With r2SCAN, we obtain for Pd2Pt3Ag intermetallic [P-3m1] (remark: metallic, and in good metals electrons carry most of the heat) a bulk over shear modulus of 3.40, a longitudinal sound speed of 4.23 km/s, a transverse sound speed of 1.94 km/s, a mean sound speed of 2.19 km/s, a Debye temperature of 262 K and a minimum lattice thermal conductivity of 0.73 W/(m K).
With r2SCAN, we obtain for Ta4Nb5Rh intermetallic [P4/mmm] (remark: metallic, and in good metals electrons carry most of the heat) a bulk over shear modulus of 4.22, a longitudinal sound speed of 4.63 km/s, a transverse sound speed of 1.96 km/s, a mean sound speed of 2.22 km/s, a Debye temperature of 254 K and a minimum lattice thermal conductivity of 0.70 W/(m K).
With r2SCAN, we obtain for BaNi2Ge2 (barium nickel germanide) [Pnma] (remark: metallic, and in good metals electrons carry most of the heat) a bulk over shear modulus of 1.84, a longitudinal sound speed of 4.16 km/s, a transverse sound speed of 2.34 km/s, a mean sound speed of 2.60 km/s, a Debye temperature of 283 K and a minimum lattice thermal conductivity of 0.66 W/(m K).
Calculations on CaLa3Sb4 (calcium lanthanum antimonide) [Pm-3m] with r2SCAN+rVV10 (remark: metallic, and in good metals electrons carry most of the heat) yield a bulk over shear modulus of 2.53, a longitudinal sound speed of 3.75 km/s, a transverse sound speed of 1.91 km/s, a mean sound speed of 2.14 km/s, a Debye temperature of 196 K and a minimum lattice thermal conductivity of 0.40 W/(m K).
With r2SCAN, we obtain for Ni4ZnAl intermetallic [C2/m] (remark: metallic, and in good metals electrons carry most of the heat) a bulk over shear modulus of 2.87, a longitudinal sound speed of 5.84 km/s, a transverse sound speed of 2.85 km/s, a mean sound speed of 3.20 km/s, a Debye temperature of 426 K and a minimum lattice thermal conductivity of 1.3 W/(m K).
Calculations on Hf2RuGe2 (hafnium ruthenium germanide) [P4/mbm] with r2SCAN (remark: metallic, and in good metals electrons carry most of the heat) yield a bulk over shear modulus of 2.11, a longitudinal sound speed of 4.93 km/s, a transverse sound speed of 2.65 km/s, a mean sound speed of 2.96 km/s, a Debye temperature of 343 K and a minimum lattice thermal conductivity of 0.86 W/(m K).
Calculations on BiSc2TaO8 (bismuth scandium tantalum oxide) [Cmmm] with r2SCAN yield a bulk over shear modulus of 2.08, a longitudinal sound speed of 6.69 km/s, a transverse sound speed of 3.62 km/s, a mean sound speed of 4.04 km/s, a Debye temperature of 521 K and a minimum lattice thermal conductivity of 1.5 W/(m K).
With r2SCAN+rVV10, we obtain for ordered Hf0.5Zr1.5BiSb [P3m1] (remark: metallic, and in good metals electrons carry most of the heat) a bulk over shear modulus of 2.10, a longitudinal sound speed of 4.17 km/s, a transverse sound speed of 2.25 km/s, a mean sound speed of 2.52 km/s, a Debye temperature of 255 K and a minimum lattice thermal conductivity of 0.56 W/(m K).